DFT results

r²SCAN predicts that Ir1 Ni2 Pt1 Si4 [Pm, no. 6] has a density of states within about 0.2 eV of the Fermi level of 0.260 states/eV per atom.
r²SCAN gives orthorhombic NiGe ((001) biaxial strain, ε = +2%) a density of states within about 0.2 eV of the Fermi level of 0.261 states/eV per atom.
GGA-PBEsol predicts that millerite (NiS) ((0001) biaxial strain, ε = -2%) has a density of states within about 0.2 eV of the Fermi level of 0.445 states/eV per atom, an energy relative to the unstrained cell of 9.336 meV/atom and a mean in-plane stress, positive in tension of -5.651 GPa.
r²SCAN predicts that Hf2 N2 O1 Ti1 [I4/mmm, no. 139] (P = 16 GPa) has a density of states within about 0.2 eV of the Fermi level of 0.427 states/eV per atom.
r2SCAN+rVV10 predicts that As4 Fe4 K1 Na1 [Cmmm, no. 65] (collinear AFM, moments changing sign from one (001) plane to the next) has a density of states within about 0.2 eV of the Fermi level of 0.534 states/eV per atom, a spin polarisation near the Fermi level of -5.58 % and a largest spin moment on one atom of 2.768 μB.
GGA-PBE gives In1 Sr2 Tl1 Zn4 [R-3m, no. 166] (same cell size and shape as Sr₂Hg₄TlIn) a density of states within about 0.2 eV of the Fermi level of 0.488 states/eV per atom.
PW91 predicts that MoB-type WB has a density of states within about 0.2 eV of the Fermi level of 0.299 states/eV per atom.
GGA-PBEsol gives As1 Hg1 P1 Zn2 [P4mm, no. 99] a density of states within about 0.2 eV of the Fermi level of 0.423 states/eV per atom.
WC gives AgCo2Ni [P4mm] a density of states within about 0.2 eV of the Fermi level of 1.047 states/eV per atom, a mean Fermi velocity of 2.851 10⁵ m/s, a spin polarisation near the Fermi level of -65.94 % and a largest spin moment on one atom of 1.727 μB.
r²SCAN gives Co1 Rh1 [R-3m, no. 166] a density of states within about 0.2 eV of the Fermi level of 1.028 states/eV per atom, a mean Fermi velocity of 4.272 10⁵ m/s, a spin polarisation near the Fermi level of -63.61 % and a largest spin moment on one atom of 2.153 μB.
GGA-PBE gives Ca1 Cd1 Li4 Sn2 [R-3m, no. 166] a density of states within about 0.2 eV of the Fermi level of 0.273 states/eV per atom.
GGA-PBEsol predicts that Ru2 Ta1 Ti1 [P4/mmm, no. 123] has a density of states within about 0.2 eV of the Fermi level of 0.778 states/eV per atom and a mean Fermi velocity of 3.471 10⁵ m/s.
GGA-PBE gives Ga3 Ni5 [Cmmm, no. 65] (uniaxially strained by +3% along [100]) a density of states within about 0.2 eV of the Fermi level of 0.458 states/eV per atom, an energy relative to the unstrained cell of 2.951 meV/atom and a uniaxial stress, positive in tension of 2.932 GPa.
rSCAN predicts that TaNbCo6 [P-6m2] (+1.5% uniaxial strain along [11-20]) has a density of states within about 0.2 eV of the Fermi level of 0.877 states/eV per atom.
LDA gives Ru2 Ta1 [Fd-3m, no. 227] a density of states within about 0.2 eV of the Fermi level of 1.168 states/eV per atom.
revTPSS gives Hf1 S2 [P6₃/mmc, no. 194] (remark: doubtful) a density of states within about 0.2 eV of the Fermi level of 0.120 states/eV per atom.